First-principles data

RPBE gives an isolated sheet of MoSTe (remark: doubtful) an ionization potential of 4.27 eV.
PBE0@PBE gives a sheet of AgBP2S6 an ionization potential of 6.83 eV.
PBEsol gives an isolated sheet of InS (-0.75% uniaxial strain in its plane, at right angles to a shortest lattice vector) an ionization potential of 6.38 eV.
HSE06@PBE predicts that an isolated sheet of As4SSe5 has an ionization potential of 5.51 eV.
PBEsol gives an isolated sheet of Bi2SSeTe (remark: doubtful) an ionization potential of 6.25 eV.
HSE06 predicts that an isolated sheet of PbFI (-0.75% biaxial strain in its plane) has an ionization potential of 7.17 eV.
PBE predicts that a sheet of WO2 has an ionization potential of 6.35 eV.
r2SCAN gives a sheet of SnSSe (-0.75% uniaxial strain in its plane, at right angles to a shortest lattice vector) (remark: doubtful) an ionization potential of 6.63 eV.
PBEsol gives an isolated sheet of HfS2 (+2% uniaxial strain along a shortest lattice vector) an ionization potential of 6.43 eV.
PBEsol predicts that an isolated sheet of SnCdO2 (remark: doubtful) has an ionization potential of 5.21 eV.
HSE06 gives an isolated sheet of Bi2OSe2 an ionization potential of 5.78 eV.
HSE06 predicts that an isolated sheet of CuBr has an ionization potential of 6.40 eV.